| formula | space group | case | functional | remark | result |
|---|---|---|---|---|---|
| ferroelectric Pca2_1 HfO2(111) film sandwiched between Ru(0001) electrodes under short-circuit conditions | - | 6 cation planes thick, hcp Ru strained to fit the film, abrupt single-domain model, polarization counted from cubic fluorite, with 1/2 O removed for each outermost cation at its top interface, polarized toward the top interface | r²SCAN+rVV10 | not checked against measurements | out-of-plane E-field in the film (negative if depolarizing) -1.1 MV/cm |
| bare p(2×2) buckled-dimer (100) surface of germanium modified by adding 12.5 bromine atoms per square nanometer | - | recoil ejection of GeBr2 from the surface, single trajectory, recoil energy 3.29 eV, whole GeBr2 group kicked along the outward surface normal, 2 Ge–Ge bonds to the surface, group's Ge atom 1.57 Å below the topmost atom, 1.28 nm² cell, 0 K | r²SCAN molecular dynamics | - | mag. moment on the GeBr2 (atomic spheres, 410.79 fs) 0.02 μB; mag. moment on the GeBr2 (atomic spheres, 500.79 fs) 0.00 μB; mag. moment on the GeBr2 (atomic spheres, 590.79 fs) 0.00 μB; mag. moment on the GeBr2 (atomic spheres, 686.79 fs) 0.00 μB |
| molybdenum mononitride (MoN) | Pnma | B bound to the Mo vacancy, 3-fold N-coordinated B, relative to the defect-free host, chemical potentials of α-rhombohedral B and pure Mo | r2SCAN | not checked against measurements; the defect's cell may have distorted, which slightly raises its energy | E_sol (no ZPE) 1.71 eV |
| nonpolar orthorhombic Pbcn polymorph of HfO2 at an Ho cation fraction of 6.25% and a compensating O-vacancy site fraction of 1.56% | - | σ = 0, single SQS configuration, Hf30Ho2O63 | r2SCAN | not checked against measurements | energy relative to the polar orthorhombic Pca2_1 phase 49.6 meV per formula unit |
| amorphous SiOCN with 11 at.% H (Si40O40N18C10H14 model) | - | reaction Si-C + H2S → Si-SH + H-C of one molecule with one Si-C bond, one 1.98 Å Si–C bond selected for low transition-state and low product energies, attacked Si with 2 O, 1 N and 1 C neighbours, leaving C with 2 H and 2 Si neighbours at 97°, 109° and 140° to the bond | transition-state theory on r²SCAN+rVV10 | not checked against measurements; the glass is a bond-switching model; may be several orders of magnitude too high; no tunnelling or back reaction | log10 of the first-order rate constant in s⁻¹ at 25 °C for a molecule adjacent to the bond -4.2 |
| unsupported (10-11) film of hexagonal (P-3m1) La2O3, 6 cation layers thick | - | 5 H2O adsorbed per side per 55 Å², (2×1) surface unit cell, indices of the 3.9 × 3.9 × 6.1 Å bulk cell | r²SCAN+rVV10 | not checked against measurements | ⟨q_Bader⟩ of cations in cation layer 1 (surface layer = 1, average of both faces) 2.18 e; ⟨q_Bader⟩ of cations in cation layer 2 (surface layer = 1, average of both faces) 2.10 e; ⟨q_Bader⟩ of cations in cation layer 3 (surface layer = 1, average of both faces) 2.08 e |
| the reaction cyclo[C(CH2CH3)(SiCl3)CHCHCHCH]* → cyclo[C(CH2CH3)(SiCl2)CHCHCHCH]* + Cl* on Ni/Si-terminated NiSi(010) (axes b < a < c) | - | - | r²SCAN+rVV10//rev-vdW-DF2 | not checked against measurements | reaction energy at infinite separation of the adsorbed species -1.31 eV |
| Co(CH2CHCH2)(CO)3* → Co(CO)3* + CH2CHCH2* step on a mixed Co/Si-terminated CoSi(100) slab carrying 2.6 co-adsorbed N(CH3)2 per nm² | - | slab cell with a surface area of 1.56 nm² | harmonic transition-state theory on optB88-vdW//rev-vdW-DF2 | the same calculation in rev-vdW-DF2 missed its lab check on clean surfaces' barriers; an adsorbed state may be short-lived; the path may rise further; only an estimate, as no saddle converged; may be too fast, as any rise to the separated fragments isn't counted; further bonds break past the saddle | log₁₀ of the forward rate constant k_f (s⁻¹) at 200 °C 8.6; log₁₀ of the forward rate constant k_f (s⁻¹) at 300 °C 9.5; log₁₀ of the forward rate constant k_f (s⁻¹) at 400 °C 10.1 |